First-principles data

| formula | symmetry | system | functional | calculated band gap Eg [eV] |
|---|---|---|---|---|
| NiGe4(101) slab | P4/nbm | 7.6 Å thick layer | LDA | 0.0 |
| BaAgSbSe3(010) slab | P21/m | 8.5 Å thick layer | HISS+SOC | 1.9 |
| MgCe2Ni2 | P4/mbm | - | HSE06 | 0.0 |
| MgZn2Cd2HgTe6 | Cm | - | evGW0@r2SCAN | 1.8 |